{"compound": "defect chalcopyrite HgIn2Te4", "method": "r2SCAN+rVV10", "crystal density [g/cc]": 6.35, "energy relative to competing phases [meV atom⁻¹]": -16, "cohesive energy Ec [eV/atom]": 2.67, "experimental value": "density = 6.3 g/cm³ (defect chalcopyrite, structure assignment marked uncertain)"}
{"compound": "In2BiAs", "space_group": "I-42d", "system": "(102) surface", "method": "the study of adsorption in HSE06 (starting from r2SCAN's structures)", "remark": "at this coverage", "HSE06 adsorption energy of H [eV]": 0.59}
{"compound": "Hf2ZrGeO8", "space_group": "I-42m, No. 121", "method": "r²SCAN", "modulus of elasticity in shear [GPa]": 45, "modulus of elasticity [GPa]": 126}
{"compound": "CaMg8Be7Te16", "space_group": "I-4, No. 82", "system": "(101) surface plane", "method": "r²SCAN", "surface formation energy [J/m^2]": 0.52}
{"compound": "K2B4O5(OH)4·H2O", "space_group": "P-1", "method": "GW (G0W0@r2SCAN)", "calculated E_gap [eV]": 8.93}
{"compound": "α′-Ga2S3", "space_group": "Cc, No. 9", "method": "HSE", "calculated E_gap [eV]": 2.98, "experimental value": "band gap = 3.4 eV"}
{"compound": "BeGeAsP", "space_group": "I2_12_12_1, No. 24", "method": "HSE", "E_form [eV/atom]": -0.29}
{"compound": "PbP7", "space_group": "P21/c", "method": "DD-RSH-CAM with spin-orbit coupling", "calculated smallest vertical gap relative to the band gap Eg, both from DD-RSH-CAM [eV]": 0.35}